DFT results

According to PBEsol, the Al solute atom at the (110) surface of W [Im-3m] (unreconstructed, with the step along [1-11], on the vicinal (5 4 -1) surface with terraces 11.6 Å wide, one Al per 8.2 Å of step, with Al in place of a step-edge W atom) (remark: converged only to about 0.04 eV) has a change in the work function from the clean surface's of -0.02 eV. At the PBEsol level, adsorbed H* on the (111) facet of Al [Fm-3m] (unreconstructed, with the B step (close-packed, with a triangular microfacet), on the vicinal (332) surface with terraces 13.1 Å wide, one H per 8.5 Å of step, with H in the terrace's middle, in an fcc hollow, bonded to 3 Al of the terrace) (remark: converged only to about 0.04 eV) shows a change in the work function from the clean surface's of -0.02 eV. According to PBEsol, adsorbed atomic I on the (0001) surface of Ru [P63/mmc] (unreconstructed, with the B step (close-packed, with a triangular microfacet), on the vicinal (01-19) surface with terraces 10.5 Å wide on average, between A and B steps in turn, one I per 8.1 Å of step, with I in the terrace's middle, in an hcp hollow, bonded to 3 Ru of the terrace) (remark: converged only to about 0.04 eV) has a change in the work function from the clean surface's of -0.18 eV. According to PBEsol, the solute Al on the (111) surface of Rh [Fm-3m] (unreconstructed, with the B step (close-packed, with a triangular microfacet), on the vicinal (332) surface with terraces 12.3 Å wide, one Al per 8.0 Å of step, with Al as an adatom on the terrace, in an hcp hollow) (remark: converged only to about 0.04 eV) has a change in the work function from the clean surface's of -0.25 eV.